DFT results

amorphous InGaZnO4, O atom (bonded to 1 In and 3 Ga at 1.87 to 2.38 Å), defect-free, quenched sample 5 by r2SCAN with semicore states (remark: such values missed their lab check; a learned potential made the glass) -> ¹⁷O C_Q 2.59 MHz